First-principles data

Formula; Case; Theory; Remark; Nuclear quadrupole coupling constant C_Q of ¹⁷O [MHz]
a-InGaZnO4 (low density, 5.24 g/cc); O atom (bonded to 2 In and 1 Ga at 1.84 to 2.22 Å), quenched sample no. 4, free of defects; r2SCAN with semicore states; "such values missed their lab check; a learned potential made the glass"; 5.93